First-principles data

formula & space group & system & functional & remark & result \\
\hline
M'-YTaO4 & P2/c & -2.25% biaxial strain in the (001) plane, other dimensions held & DFT-PBEsol & doubtful & energy relative to the unstrained cell 15.33 meV/atom \\
CdS & P63/mmc & +1% biaxial strain in the (11-20) plane & PBEsol+D3 & - & energy relative to the unstrained cell 1.546 meV/atom; mean in-plane stress, positive in tension 1.265 GPa \\
jadeite (NaAlSi2O6) & C2/c & (001) biaxial strain, ε = -1.5% & DFT-r2SCAN & - & energy relative to the unstrained cell 4.650 meV/atom; mean in-plane stress, positive in tension -4.723 GPa \\
WS2 & P6_3/mmc & uniaxial [1-100] strain of +3% & DFT (LDA) & - & energy relative to the unstrained cell 11.34 meV/atom; uniaxial stress, positive in tension 7.038 GPa \\
MoWO6 & P4/mmm & +1% biaxial strain in the (001) plane & DFT-PBE & - & energy relative to the unstrained cell 4.777 meV/atom; mean in-plane stress, positive in tension 5.710 GPa \\
C14 Laves phase TiFe2 & - & uniaxial [11-20] strain of +3% & DFT-PBEsol & doubtful & energy relative to the unstrained cell 7.100 meV/atom \\
ordered Ge0.6Si0.4 & R3m & (100) biaxial strain, ε = +1.5% & DFT-PBEsol & - & energy relative to the unstrained cell 5.386 meV/atom; mean in-plane stress, positive in tension 2.612 GPa \\
α-SnO & - & (001) biaxial strain, ε = +3% & DFT (LDA) & - & energy relative to the unstrained cell 15.31 meV/atom; mean in-plane stress, positive in tension 4.774 GPa \\